Computed values

At the HSE06 level, a Co-on-Li substitution in ferroelectric lithium metaniobate in No. 161 (remark: further charges may be stable) shows a (+4/+3) defect level above the top of the valence band of 0.58 eV, a (+4/+3) defect level below the bottom of the conduction band of 4.54 eV, a (+3/+2) defect level above the top of the valence band of 1.01 eV, a (+3/+2) defect level below the bottom of the conduction band of 4.11 eV, a (+2/+1) defect level above the top of the valence band of 2.02 eV and a (+2/+1) defect level below the bottom of the conduction band of 3.10 eV.
According to r2SCAN+rVV10 with HSE06 band edges, a native Ba interstitial in Ba2 Bi2 Ca1 in No. 36 (remark: further charges may be stable) has a zero-phonon energy for hole capture at a centre of charge +1 of 1.16 eV, a lattice reorganization energy λ (h⁺ capture, initial q = +1) of 0.21 eV, a mean energy of the phonons coupled to hole capture by a centre of charge +1 of 12 meV, a Huang–Rhys factor (lower bound) for hole capture in the +1 charge state of 17.5, a ΔEb (classical, nonradiative hole capture, q = +1) of 1.07 eV and an emission peak energy for radiative hole capture in charge state +1 of 0.95 eV.
According to HSE06, an interstitial P atom in rutile (titanium(IV) oxide) has a zero-phonon energy for hole capture at a centre of charge +4 of 3.08 eV, a lattice reorganization energy λ (h⁺ capture, initial q = +4) of 0.98 eV, a mean energy of the phonons coupled to hole capture by a centre of charge +4 of 86 meV, a Huang–Rhys factor (lower bound) for hole capture in the +4 charge state of 11.4, a ΔEb (classical, nonradiative hole capture, q = +4) of 1.13 eV and an emission peak energy for radiative hole capture in charge state +4 of 2.10 eV.
According to r2SCAN+rVV10 with HSE06 band edges, Se on the Ga site in As3 Ga5 Se3 in No. 25 (site multiplicity 2, Wyckoff letter h, frac. coords 0.5 0.17 0.5) has a number of unpaired electrons in the +1 charge state of 0.00, a number of unpaired electrons in the 0 charge state of 1 and a number of unpaired electrons in the -1 charge state of 0.00.